DFT results

crystal, symmetry, system, functional, remark, result
BiGeTe2, "R-3m, rhombohedral", -, vdW-DF2, -, density of states N(E) averaged over approximately EF ± 0.2 eV 0.866 states/eV per atom; Fermi-surface average of vF 6.991 10⁵ m/s
Mg2Sc6O, Fm-3m, -, PBEsol+U, -, density of states N(E) averaged over approximately EF ± 0.2 eV 1.080 states/eV per atom
IrPdCuGa, "F-43m, cubic", ε_biax = -1% in the (001) plane, DFT (PBEsol), -, density of states N(E) averaged over approximately EF ± 0.2 eV 0.348 states/eV per atom; Fermi-surface average of vF 5.694 10⁵ m/s; strain energy 1.298 meV atom⁻¹; average in-plane stress (σxx + σyy)/2 (tensile > 0) -1.591 GPa
BaScSi, "P4/nmm, tetragonal", -, WC, -, density of states N(E) averaged over approximately EF ± 0.2 eV 1.025 states/eV per atom
Ce3InN, "Pm-3m, cubic", -, DFT (PBEsol), -, density of states N(E) averaged over approximately EF ± 0.2 eV 2.047 states/eV per atom; spin polarisation of the electronic states near the Fermi level 39.66 %; maximum site-projected spin moment 0.513 μB
CaAg2In, Fm-3m, on the lattice of YAg2In, LDA (VWN), -, density of states N(E) averaged over approximately EF ± 0.2 eV 0.432 states/eV per atom
Pt2Cu5Ni, "I4/mmm, tetragonal", ε_biax = +2% in the (100) plane, DFT (LDA), "doubtful: the average over energy may be far from the value at the Fermi level itself, and can even change the other way", density of states N(E) averaged over approximately EF ± 0.2 eV 0.733 states/eV per atom
GaAl3N2Bi2, Cmm2, -, r2SCAN+D3(BJ)+SOC, -, density of states N(E) averaged over approximately EF ± 0.2 eV 0.208 states/eV per atom